Simulation summary

Compound, Space group, Case, Theory, Remark, Result
otherwise bare Si(001)-(2×1), -, "reaction Cl* + H* → HCl(g) (recombinative desorption) at facing atoms of two dimer rows (Si-Cl and Ge-H), 2.36 nm² cell", transition-state theory on r²SCAN+rVV10, "this method missed its lab check on barriers; a state with two lone dangling bonds may have a lower, spin-polarized form; the products lie above the transition state", log10 of the rate constant of crossing the barrier in s⁻¹ (400 °C) -0.9; log10 of the rate constant of crossing the barrier in s⁻¹ (600 °C) 2.4; log10 of the rate constant of crossing the barrier in s⁻¹ (800 °C) 4.5; log10 of the rate constant of crossing the barrier in s⁻¹ (1000 °C) 5.9
4H-SiC, P63mc, "N on C's site next to a vacancy of Si, 4H polytype, charge -2, spin 1/2, on the hexagonal site of C and the quasi-cubic site of Si, about C1 symmetry, nucleus: Si with 4 C at 1.83 to 1.90 Å, 1.83 Å from the atom with the most spin, the higher in isotropic coupling's size of 2 such", PBEsol on HSE06 geometries, the isotropic part lacks core polarization, isotropic ²⁹Si hyperfine coupling a 22.1 MHz; axial ²⁹Si hyperfine coupling b (A∥ = a + 2b) 0.26 MHz
"one Co atom on free-standing monolayer 1H-MoSe2 with two Se vacancies, one in each face and as close as they can be", -, -, HSE06+rVV10 on r²SCAN+rVV10 geometries, not checked against measurements; assumes that the spin changes freely; leaving the opening costs more, barrier to pass through the sheet from where it lands 1.94 eV
monoclinic HfO2, P21/c, "Si on Hf's site, charge -1, spin 1/2, about C1 symmetry, nucleus: Si with 3 O at 1.67 to 1.70 Å, part of the defect and with the most spin", DD-PBE0 on HSE06 geometries, the isotropic part lacks core polarization, isotropic ²⁹Si hyperfine coupling a -1742 MHz; axial ²⁹Si hyperfine coupling b (A∥ = a + 2b) -59.9 MHz
a-Ga-Zn-O (cation ratio Ga:Zn = 1:5), -, "O atom (neighbours Zn at 1.94 Å (which has 4 O), Zn at 1.97 Å (3 O), Zn at 2.04 Å (4 O), Zn at 2.06 Å (4 O); 3.19 Å from the defect) at an O vacancy holding one H (charge 0; as H on metal; the missing O was bonded to 4 Zn; nearest metals Zn at 1.9 Å, Zn at 1.9 Å, Zn at 1.9 Å, Zn at 2.7 Å and Zn at 2.9 Å)", r2SCAN, not checked against measurements; a learned potential made the glass; it may ionize in a larger cell; this form is never the stable one in HSE06, isotropic ¹⁷O hyperfine coupling -44.6 MHz; principal ¹⁷O hyperfine value (smallest in size) -36.7 MHz; principal ¹⁷O hyperfine value (middle in size) -36.9 MHz; principal ¹⁷O hyperfine value (largest in size) -60.1 MHz
magnesium oxide, "Fm-3m, cubic", Ce_Mg, HSE06, a further charge may be stable; not checked against measurements, highest stable charge 2 e; lowest stable charge 0.00 e
O3(ads) on bare monoclinic-phase ZrO2(-111), -, "coverage 0.75 per nm², intact", r²SCAN+rVV10, -, deformation energy of the surface 2.06 eV; deformation energy of the adsorbate 1.16 eV; interaction energy of the deformed adsorbate and surface -4.43 eV; nonlocal dispersion term of the adsorption energy -0.32 eV; zero-point energy change on adsorption 0.06 eV; highest harmonic wavenumber of the adsorbate 928 cm-1
wurtzite AlN with Zn on 12.5% of the cation sites and Mo on 4.17% of the cation sites, -, "stress-free, one quasi-random Al40Zn6Mo2N48 cell, single domain", HSE06, not checked against measurements, elastic constant C11 361 GPa; elastic constant C12 136 GPa; elastic constant C13 108 GPa; elastic constant C33 320 GPa; elastic constant C44 105 GPa
"(100) surface of silicon, initially bare with p(2×2) buckled dimers, after addition of 10.2 chlorine atoms per square nanometer", -, "one impact of a neutral 25 eV Ar atom, incident along the normal, on a line that passes 1.55 Å from Cl 0.7 Å below the top and 1.81 Å from Cl 1.9 Å below the top, slab at 0 K", PBEsol on r²SCAN geometries, "not checked against measurements; one trajectory, not a mean", "lasting energy change (of the relaxed slab and whatever left it, at rest, over the untouched slab and the free projectile) 1.86 eV"
rutile germania, -, "N_O, charge +2, spin 1/2, about C1 symmetry, nucleus: Ge with 6 O at 1.81 to 1.98 Å, 2.72 Å from the atom with the most spin", DD-PBE0 on HSE06 geometries, this charge is never the stable one; the isotropic part lacks core polarization, isotropic ⁷³Ge hyperfine coupling a -11.8 MHz; axial ⁷³Ge hyperfine coupling b (A∥ = a + 2b) -1.02 MHz
beta-silicon nitride, "P6_3/m, hexagonal", "P_Si, charge +1, no free-carrier scattering, 1e20 defects/cm³, averaged over directions", r²SCAN + T-matrix and Boltzmann transport, this method missed its lab check on dopants that give free carriers; this method makes the pure crystal's conductivity far too high, lattice thermal conductivity at 300 K (with only the defect's mass change) 204 W/(m K)
Si-terminated tetragonal WSi2(112) surface with one Si atom at 0.5 Å depth replaced by O, -, O relaxes off the site, RPBE on rescaled rev-vdW-DF2 geometries, the same calculation in rev-vdW-DF2 missed its lab check on pure metals, "substitution energy (O taken from gaseous H2O minus H2, Si returned to solid Si) 0.30 eV; segregation energy (from the like site 4.4 Å deep, negative if this site is favored) -3.49 eV"
a-In-Ga-O (cation ratio In:Ga = 2:1), -, "In atom (neighbours O at 2.06, 2.12, 2.16, 2.19 and 2.20 Å; nearest metal Ga at 2.90 Å; 4.35 Å from the defect) at an O vacancy (charge +1; the missing O was bonded to 2 In and 1 Ga; nearest metals Ga at 1.8 Å, In at 2.2 Å, In at 2.6 Å, In at 3.2 Å and In at 3.4 Å)", r2SCAN, not checked against measurements; a learned potential made the glass; it may ionize in a larger cell; this method's Ga and In couplings were 30 to 70% too small in two measured radicals; the isotropic part lacks core polarization; this form is never the stable one in HSE06, isotropic ¹¹⁵In hyperfine coupling 144 MHz; principal ¹¹⁵In hyperfine value (smallest in size) 141 MHz; principal ¹¹⁵In hyperfine value (middle in size) 141 MHz; principal ¹¹⁵In hyperfine value (largest in size) 149 MHz
gaseous c-C4F6⁺, -, "doublet, cation of: hexafluorocyclobutene", ωB97X-D3(BJ), -, shortest C-F bond length 1.254 Å; longest C-F bond length 1.320 Å; shortest C-C bond length 1.422 Å; longest C-C bond length 1.598 Å
the reaction Ni(acac)2* → Ni(CH3C(O)CC(CH3)O)(acac)* + H* on Al/Ni-terminated NiAl(110) precovered with 12.2 Al per nm², -, "1.64 nm² cell, acac: acetylacetonate", harmonic transition-state theory on RPBE//rev-vdW-DF2, "an adsorbed state may be short-lived; may be too fast, as any rise to the separated fragments isn't counted", log10 of the forward rate constant in s⁻¹ (200 °C) -0.5; log10 of the forward rate constant in s⁻¹ (300 °C) 2.0; log10 of the forward rate constant in s⁻¹ (400 °C) 3.7
bare (100)-oriented germanium surface with asymmetric dimers in a primitive (2×2) pattern, -, "C atom (bonded to 3 H and O) of intact adsorbed MeOH, coverage 0.78 per nm²", PBEsol ΔSCF on r²SCAN+rVV10 geometries, "not checked against measurements; less sure, as electrons probably drifted into a level that the hole pulls down", core-level C 1s binding-energy shift (relative to C bonded to 3 H and O in gaseous MeOH) -0.92 eV
AlCu3, "Pmmn, orthorhombic", "0.2 at.% excess Al, with the a axis shorter than b", PBEsol + transition-state theory with r²SCAN vibrations, the same calculation in r2SCAN missed its lab check on diffusion in compounds; leaves out a mechanism that could be faster; a lower path may exist, Arrhenius activation energy at 300 °C of the net-transport (not tracer) diffusivity of Cu (along a) 1.83 eV; log10 of the net-transport (not tracer) diffusivity of Cu in cm²/s at 100 °C (along a) -26.8; log10 of the net-transport (not tracer) diffusivity of Cu in cm²/s at 300 °C (along a) -18.2; log10 of the net-transport (not tracer) diffusivity of Cu in cm²/s at 400 °C (along a) -15.8
gaseous c-C3F6O, -, name: hexafluoropropylene oxide, binary-encounter-Bethe (BEB) theory on Hartree-Fock orbitals with an ωB97M-V threshold, not checked against measurements, total electron-impact ionization cross section at 200 eV 9.72 Å²; total electron-impact ionization cross section at 500 eV 6.61 Å²; total electron-impact ionization cross section at 1000 eV 4.26 Å²
gas-phase dissociation Cu(acac)(N2) → Cu(N2) + acac, -, acac: acetylacetonato, r²SCAN-D4//ωB97X-D3(BJ), "not checked against measurements; a ligand is only loosely held, with no true bond", bond dissociation energy at 0 K 4.61 eV
amorphous Al2O3 with 7.2×10¹⁴ OH/cm², -, "Mo(C6H6)2 adsorbed on a full inhibitor layer of bis(dimethylamino)dimethylsilane (bound by SiMe2(NMe2)2 + H* → SiC4H12N* + C2H7N; 1.8 per nm²), less one molecule per cell,, 1.11 nm² cell", r²SCAN+rVV10, not checked against measurements; a structure isn't fully relaxed; one patch of a glass that a learned potential made; the slab has a lower form, molecular adsorption energy (negative if bound) -1.05 eV
"methylated amorphous SiO2 (a model of SiOCH), with 2.8 Si-CH3 and 1.4 OH per nm²", -, "reaction O-H* + HfCpCl3 → O-HfCl3* + CpH (HfCpCl3 = trichloro(cyclopentadienyl)hafnium), 1.45 nm² cell, gas at 10 Pa", transition-state theory on rev-vdW-DF2//r²SCAN+rVV10, this method missed its lab check on sticking probabilities; one patch of a glass that a learned potential made; the slab may have a lower form; with estimated vibrations, "log10 of the net rate per site in s⁻¹, ignoring competing reactions (150 °C) -6.8; log10 of the net rate per site in s⁻¹, ignoring competing reactions (250 °C) -5.9; log10 of the net rate per site in s⁻¹, ignoring competing reactions (350 °C) -5.3; log10 of the net rate per site in s⁻¹, ignoring competing reactions (450 °C) -4.8"
aqueous cleavage of the Si-N bond of Si(NH2)2F-NHSiH3 (a cluster model of silicon nitride) by NH2OH (by its O), -, "3 further explicit waters, etchant at 1 mol/L, associative path", PBE0-D3(BJ)/SMD//B3LYP-D4, "this method missed its lab check; in ωB97M-V/SMD it lies below a neighboring minimum, so is no barrier from that side", "Gibbs energy of the third transition state relative to the separated reactants (H transfer, 25 °C) 18.8 kJ/mol; Gibbs energy of the fourth transition state relative to the separated reactants (H transfer, 25 °C) -2.7 kJ/mol; Gibbs energy of the sixth transition state relative to the separated reactants (H transfer, 25 °C) 9.3 kJ/mol; Gibbs energy of the seventh transition state relative to the separated reactants (H transfer, 25 °C) 12.6 kJ/mol"
β-Ga2O3, C2/m, "N on O's site, on the O site with 3 Ga neighbours at a mean 1.91 Å, net spin 1 μB at charge +4 and 0 μB at charge +3", HSE06 + one-dimensional multiphonon theory, "it has rearranged away from the named sites; the same atoms are lower as another defect; one charge is never the lowest (negative U); the spin is unsure; other routes probably dominate; depends on where the coupling is taken; such values missed their lab check badly, and real capture can be far faster", direct multiphonon capture cross-section at 300 K (electron capture at charge +4) 2.1e-20 cm²; direct multiphonon capture cross-section at 150 K (electron capture at charge +4) 4.7e-21 cm²; direct multiphonon capture cross-section at 450 K (electron capture at charge +4) 9.9e-20 cm²; direct multiphonon capture coefficient at 300 K (electron capture at charge +4) 4.6e-13 cm³/s; activation energy of the capture cross-section near 300 K (electron capture at charge +4) 0.09 eV
clean 2×1 surface of pseudomorphic Si0.75Ge0.25(001) with the Si in-plane lattice parameter (in-plane strain −1.0%), -, "reaction P (adatom) + Si (top layer) → P (top layer) + Si (adatom) (an adatom's exchange into the top layer), 2.36 nm² cell", RPBE//r²SCAN+rVV10, not checked against measurements; one random arrangement of the alloy, "reaction energy 0.11 eV; reaction energy (to the product, at the best site found) 0.15 eV"